Calculated properties

fluorinated monoclinic HfO2(001) surface with 7.6 bridging F atoms per nm², F atom (in F5Mo; bonded to Mo, and to Hf of the surface) of reacted MoF6 (split into F5Mo (on Hf and O) and F (on Hf)), adsorption density 0.95 nm⁻²; r2SCAN+rVV10 (remark: one of several forms of this termination; the surface is metastable, as it has a lower form; other products may be lower); bond length F-Mo: 1.98 Å; bond length F-Hf (to the surface): 2.18 Å; height above the adsorbate-free surface's top heavy atom: 0.9 Å
fluorine-terminated anatase TiO2(101) with 5.2 terminal and 5.2 bridging F atoms per square nanometre, surface F atom (bonded to Mo of the adsorbate; 0.4 Å above the adsorbate-free surface's top heavy atom) beside reacted MoO2Cl2 (turned into Cl2FMoO2 (with F from the slab, on F and Ti)), adsorption density 0.86 nm⁻²; r2SCAN+rVV10 (remark: other products may be lower); bond length F-Mo (to the adsorbate): 1.86 Å